orthorhombic ScCaCsF6 (No. 74) by HSE06 → theoretical E_gap 8.4 eV
hexagonal Au2MnZr6 (No. 189) by r2SCAN → theoretical E_gap 0.0 eV
orthorhombic ZnCa2O3 (No. 71) by HSE06 → theoretical E_gap 4.5 eV
spinel Hf2CuS4 by HSE06 → theoretical E_gap 0.0 eV
cubic Sn4Pt3U3 (No. 220) by HSE06 → theoretical E_gap 0.0 eV
orthorhombic HfCrAgS4 (No. 74) by r2SCAN → theoretical E_gap 1.1 eV
monoclinic Fe2CdKBr8 (No. 12) by HSE06 → theoretical E_gap 0.7 eV
CrV2S6 (P2/c) by HSE06 → theoretical E_gap 0.6 eV
Na2Cu3O4 (C2/m) by HSE06 → theoretical E_gap 2.8 eV
rhombohedral VCe3O6 (No. 148) by HSE06 → theoretical E_gap 1.3 eV
triclinic CoCuTlCl6 (No. 1) by HSE06 → theoretical E_gap 1.3 eV
triclinic C8H14ClN3O4 (No. 2) by r²SCAN+rVV10 → theoretical E_gap 3.8 eV
WMo2Se2S4 (P-6m2) by HSE06 → theoretical E_gap 1.0 eV
cubic Rh5InS8 (No. 216) by HSE06 → theoretical E_gap 0.5 eV
rhombohedral Ir3Y (No. 166) by HSE06 → theoretical E_gap 0.0 eV; vs expt.: band gap = 0 eV (a metal, no gap)
monoclinic In2Li2Te3S (No. 5) by HSE06 → theoretical E_gap 2.3 eV